| crystal | symmetry | method | remark | enthalpy of mixing ΔH_mix from the P21/m end members Ge₂SSe and Ge₂STe [meV per atom] |
|---|---|---|---|---|
| Ge₄S₂TeSe | Pm | r²SCAN+rVV10 | doubtful: the cell and its end members may not have kept one structure | 3.632 |